HSE06 hybrid DFT predicts that Be2CdTe3 (I4/mmm) has a density of states within about 0.2 eV of the Fermi level of 0.259 states/eV per atom.
LAK gives intermetallic Ir3Al (No. 140) (P = 5 GPa) a density of states within about 0.2 eV of the Fermi level of 0.639 states/eV per atom.
r²SCAN+D3(BJ) gives HfTa2S2Se4 (No. 156) ((0001) in-plane biaxial strain of +4.5%, no out-of-plane cell relaxation) a density of states within about 0.2 eV of the Fermi level of 0.644 states/eV per atom, an energy relative to the unstrained cell of 57.31 meV/atom and a mean in-plane stress, positive in tension of 8.317 GPa.
r²SCAN+rVV10 predicts that ScCuPb (P-62m) (+1.6% biaxial strain in the (10-10) plane) has a density of states within about 0.2 eV of the Fermi level of 0.191 states/eV per atom.